formula; space group; theory; volume [Å³/atom]
S5 Sc3 Tl1; C2/m; r2SCAN+rVV10; 22.5